Calculated properties

HSE06 predicts that N on O's site in HfO2 in Pca21 (on the O site with 4 Hf neighbours at a mean 2.18 Å, net spin 0 μB at charge +7 and 1 μB at charge +6) (remark: it has rearranged away from the named sites; a lower electronic state was found; one charge is never the lowest (negative U); an unsure charge correction; a lower structure may be missing; such energies were too low in their lab check) has a classical (Franck-Condon) emission energy for radiative electron capture at charge +7 of 0.94 eV and a Franck-Condon photoionization energy for hole release from charge +7 of 5.15 eV. HISS gives Sr_Al in AlN (aluminum nitride) (net magnetization 2 μB (q = +1), 1 μB (q = 0)) (remark: such values missed their lab check) a classical (Franck-Condon) emission energy for radiative electron capture at charge +1 of 4.51 eV, a vertical absorption energy for exciting an electron from the defect at charge 0 to the conduction band of 6.33 eV, an Eem for hole capture at q = 0 (vertical, if radiative) of 0.28 eV and a Franck-Condon photoionization energy for hole release from charge +1 of 2.11 eV.